Task: estimate the r2SCAN + Kubo-Greenwood on PBEsol geometries result for randomly placed Rh atoms on Al sites in RhAl in Pm-3m (6.1 per 100 lattice sites, or 12% of the Al sites, atoms at rest, averaged over directions) (remark: not checked against measurements).
Answer: residual resistivity 175 μΩ cm and residual resistivity per defect concentration 29 μΩ cm per % of sites

Task: estimate the LDA + Kubo-Greenwood on PBEsol geometries result for Al randomly substituted for Ta in ditantalum nitride in P-3m1, #164 (6.1 defects per 100 lattice sites, i.e. 9% of the Ta sublattice, static lattice, directionally averaged) (remark: not checked against measurements).
Answer: residual resistivity 50.1 μΩ cm and residual resistivity per defect concentration 8.3 μΩ cm per % of sites

Q: What does LDA + Kubo-Greenwood on PBEsol geometries give for randomly distributed Si vacancies in tungsten disilicide in I4/mmm, #139 (5.8 defects per 100 lattice sites, i.e. 9% of the Si sublattice, static lattice, directionally averaged) (remark: not checked against measurements; the host has few or slow carriers, so it may be off severalfold)?
A: The residual resistivity is 151 μΩ cm and the residual resistivity per defect concentration is 26 μΩ cm per % of sites.

Q: What does r2SCAN + Kubo-Greenwood on PBEsol geometries give for randomly placed Si atoms on Mo sites in Mo3Si in Pm-3n (12.0 per 100 lattice sites, or 16% of the Mo sites, atoms at rest, averaged over directions) (remark: not checked against measurements)?
A: The residual resistivity is 120 μΩ cm and the residual resistivity per defect concentration is 10 μΩ cm per % of sites.

Q: What does PBEsol + Kubo-Greenwood give for O randomly substituted for N in zirconium nitride in Fm-3m, #225 (2.9 defects per 100 lattice sites, i.e. 6% of the N sublattice, static lattice, directionally averaged) (remark: not checked against measurements)?
A: The residual resistivity is 8.0 μΩ cm and the residual resistivity per defect concentration is 2.8 μΩ cm per % of sites.

Q: What does LDA + Kubo-Greenwood on PBEsol geometries give for Al₂Sc with an amorphous structure (simulated melt quench, clamped nuclei) (remark: the same calculation in r2SCAN missed its lab check on glasses; a learned potential made the glass)?
A: The residual resistivity is 134 μΩ cm.

Task: estimate the LDA + Kubo-Greenwood on PBEsol geometries result for amorphous Ru2Al3 (melt-quenched, atoms at rest) (remark: the same calculation in r2SCAN missed its lab check on glasses; the true value may be far higher, owing to localization; a learned potential made the glass).
Answer: residual resistivity 311 μΩ cm

Q: What does LDA + Kubo-Greenwood on PBEsol geometries give for a random distribution of interstitial oxygen in rhodium silicide in Pnma, #62 (c = 6.0/100 per lattice site, no phonons, direction-averaged) (remark: not checked against measurements; may be somewhat high, as the method gives the perfect crystal a resistivity too; the host has few or slow carriers, so it may be off severalfold; many defects may have changed form on relaxing)?
A: The residual resistivity is 202 μΩ cm and the residual resistivity per defect concentration is 34 μΩ cm per % of sites.

Q: What does PBEsol + Kubo-Greenwood give for randomly placed interstitial H atoms in NiAl in Pm-3m (6.1 per 100 lattice sites, atoms at rest, averaged over directions) (remark: not checked against measurements)?
A: The residual resistivity is 8.0 μΩ cm and the residual resistivity per defect concentration is 1.3 μΩ cm per % of sites.

Q: What does PBEsol + Kubo-Greenwood give for anti-site disordering in titanium disilicide in Fddd, #70 (LRO parameter 0.89, ordered = 1, random = 0, no phonons, orientation-averaged) (remark: not checked against measurements)?
A: The residual resistivity is 99.6 μΩ cm.

Task: estimate the r2SCAN + Kubo-Greenwood on PBEsol geometries result for a random distribution of interstitial nitrogen in tungsten in Im-3m, #229 (c = 3.0/100 per lattice site, no phonons, direction-averaged) (remark: not checked against measurements; spin-orbit coupling, which is left out, would probably raise it).
Answer: residual resistivity 23.9 μΩ cm and residual resistivity per defect concentration 8.0 μΩ cm per % of sites

Task: estimate the r2SCAN + Kubo-Greenwood on PBEsol geometries result for Al randomly substituted for Ta in tantalum nitride in Fm-3m, #225 (12.0 defects per 100 lattice sites, i.e. 24% of the Ta sublattice, static lattice, directionally averaged) (remark: not checked against measurements; the perfect host distorts too; part may come from the host's own distortion).
Answer: residual resistivity 139 μΩ cm and residual resistivity per defect concentration 12 μΩ cm per % of sites

Q: What does r2SCAN + Kubo-Greenwood on PBEsol geometries give for Al randomly substituted for Li in lithium aluminide in Fd-3m, #227 (6.2 defects per 100 lattice sites, i.e. 12% of the Li sublattice, static lattice, directionally averaged) (remark: not checked against measurements; over 15% unsure, as the sampled cells differ; a cell changed shape, which a film might not allow)?
A: The residual resistivity is 80.9 μΩ cm and the residual resistivity per defect concentration is 13 μΩ cm per % of sites.

Q: What does LDA + Kubo-Greenwood on PBEsol geometries give for randomly distributed Pd vacancies in Al3 Pd2 in P-3m1, #164 (6.0 defects per 100 lattice sites, i.e. 15% of the Pd sublattice, static lattice, directionally averaged) (remark: not checked against measurements; over 15% unsure, as the sampled cells differ)?
A: The residual resistivity is 26.3 μΩ cm and the residual resistivity per defect concentration is 4.4 μΩ cm per % of sites.

Task: estimate the r2SCAN + Kubo-Greenwood on PBEsol geometries result for randomly distributed Nb vacancies in niobium trialuminide in I4/mmm, #139 (3.1 point defects per 100 sites of the D0₂₂ lattice, corresponding to 12% of the niobium sites, atomic motion neglected, mean over crystal directions) (remark: not checked against measurements; the true value may be far higher, owing to localization; the host has few or slow carriers, so it may be off severalfold).
Answer: residual resistivity 452 μΩ cm and residual resistivity per defect concentration 140 μΩ cm per % of sites

Q: What does LDA + Kubo-Greenwood on PBEsol geometries give for anti-site disordering in platinum silicide in Pnma, #62 (LRO parameter 0.50, ordered = 1, random = 0, no phonons, orientation-averaged) (remark: not checked against measurements; the perfect host distorts too; part may come from the host's own distortion; the lattice partly rebuilt itself on relaxing; a cell changed shape, which a film might not allow; not fully relaxed)?
A: The residual resistivity is 190 μΩ cm.

Task: estimate the LDA + Kubo-Greenwood on PBEsol geometries result for a random distribution of interstitial oxygen in nickel monosilicide in Pnma, #62 (c = 6.2/100 per lattice site, no phonons, direction-averaged) (remark: not checked against measurements; a cell changed shape, which a film might not allow; not fully relaxed).
Answer: residual resistivity 113 μΩ cm and residual resistivity per defect concentration 18 μΩ cm per % of sites

Q: What does LDA + Kubo-Greenwood on PBEsol geometries give for Si randomly substituted for Hf in hafnium nitride in Fm-3m, #225 (5.8 defects per 100 lattice sites, i.e. 12% of the Hf sublattice, static lattice, directionally averaged) (remark: not checked against measurements)?
A: The residual resistivity is 56.6 μΩ cm and the residual resistivity per defect concentration is 9.8 μΩ cm per % of sites.

Task: estimate the r2SCAN + Kubo-Greenwood on PBEsol geometries result for Ta₅₄C₃₆N₁₀ with an amorphous structure (simulated melt quench, clamped nuclei) (remark: this method missed its lab check on glasses; some light atoms bonded to each other; one sample is partly crystalline; a learned potential made the glass).
Answer: residual resistivity 215 μΩ cm

Q: What does r2SCAN + Kubo-Greenwood on PBEsol geometries give for a random distribution of interstitial oxygen in dinickel silicide in Pnma, #62 (c = 6.2/100 per lattice site, no phonons, direction-averaged) (remark: not checked against measurements)?
A: The residual resistivity is 128 μΩ cm and the residual resistivity per defect concentration is 20 μΩ cm per % of sites.

Task: estimate the PBEsol + Kubo-Greenwood result for randomly placed Ge atoms on Si sites in CoSi2 in Fm-3m (12.1 per 100 lattice sites, or 18% of the Si sites, atoms at rest, averaged over directions) (remark: not checked against measurements; the extrapolation to zero broadening is over 20% unsure; may be somewhat high, as the method gives the perfect crystal a resistivity too).
Answer: residual resistivity 2.5 μΩ cm and residual resistivity per defect concentration 0.21 μΩ cm per % of sites

Q: What does r2SCAN + Kubo-Greenwood on PBEsol geometries give for a random distribution of interstitial oxygen in ruthenium in P6₃/mmc, #194 (c = 6.2/100 per lattice site, no phonons, direction-averaged) (remark: not checked against measurements)?
A: The residual resistivity is 40.9 μΩ cm and the residual resistivity per defect concentration is 6.5 μΩ cm per % of sites.

Task: estimate the r2SCAN + Kubo-Greenwood on PBEsol geometries result for randomly placed Si vacancies in ZrSi in Cmcm (6.2 per 100 lattice sites, or 12% of the Si sites, atoms at rest, averaged over directions) (remark: not checked against measurements).
Answer: residual resistivity 150 μΩ cm and residual resistivity per defect concentration 24 μΩ cm per % of sites

Task: estimate the LDA + Kubo-Greenwood on PBEsol geometries result for anti-site disordering in purple plague in Fm-3m, #225 (LRO parameter 0.74, ordered = 1, random = 0, no phonons, orientation-averaged) (remark: not checked against measurements; spin-orbit coupling, which is left out, would probably raise it).
Answer: residual resistivity 26.9 μΩ cm

Q: What does r2SCAN + Kubo-Greenwood on PBEsol geometries give for Si randomly substituted for Co in cobalt in P6₃/mmc, #194 (c = 3.1/100 per lattice site, FM starting guess, static ions, averaged over current directions, 1/ρ = 1/ρ_↑ + 1/ρ_↓) (remark: not checked against measurements; spin mixing could raise it; functionals differ widely on it; this functional tends to overestimate metals' moments)?
A: The residual resistivity is 16.2 μΩ cm and the residual resistivity per defect concentration is 5.2 μΩ cm per % of sites.

Task: estimate the LDA + Kubo-Greenwood on PBEsol geometries result for Al randomly substituted for Ti in titanium nitride in Fm-3m, #225 (5.8 defects per 100 lattice sites, i.e. 12% of the Ti sublattice, static lattice, directionally averaged) (remark: not checked against measurements).
Answer: residual resistivity 26.5 μΩ cm and residual resistivity per defect concentration 4.6 μΩ cm per % of sites

Q: What does PBEsol + Kubo-Greenwood give for amorphous Ru2Si (melt-quenched, atoms at rest) (remark: the same calculation in r2SCAN missed its lab check on glasses; a learned potential made the glass)?
A: The residual resistivity is 170 μΩ cm.

Task: estimate the r2SCAN + Kubo-Greenwood on PBEsol geometries result for W₈₀C₂₀ with an amorphous structure (simulated melt quench, clamped nuclei) (remark: this method missed its lab check on glasses; a learned potential made the glass).
Answer: residual resistivity 147 μΩ cm

Q: What does PBEsol + Kubo-Greenwood give for a random distribution of interstitial carbon in iridium in Fm-3m, #225 (c = 2.9/100 per lattice site, no phonons, direction-averaged) (remark: not checked against measurements; spin-orbit coupling, which is left out, would probably raise it)?
A: The residual resistivity is 6.3 μΩ cm and the residual resistivity per defect concentration is 2.2 μΩ cm per % of sites.

Task: estimate the PBEsol + Kubo-Greenwood result for a random distribution of interstitial nitrogen in copper in Fm-3m, #225 (c = 12.0/100 per lattice site, no phonons, direction-averaged) (remark: not checked against measurements).
Answer: residual resistivity 129 μΩ cm and residual resistivity per defect concentration 11 μΩ cm per % of sites

Task: estimate the r2SCAN + Kubo-Greenwood on PBEsol geometries result for a random distribution of interstitial oxygen in scandium trialuminide in Pm-3m, #221 (c = 5.8/100 per lattice site, no phonons, direction-averaged) (remark: not checked against measurements).
Answer: residual resistivity 84.6 μΩ cm and residual resistivity per defect concentration 15 μΩ cm per % of sites

Task: estimate the r2SCAN + Kubo-Greenwood on PBEsol geometries result for antisite disorder in Cr3Si in Pm-3n (long-range order parameter 0.75, where 1 is ordered and 0 random, atoms at rest, averaged over directions) (remark: not checked against measurements).
Answer: residual resistivity 101 μΩ cm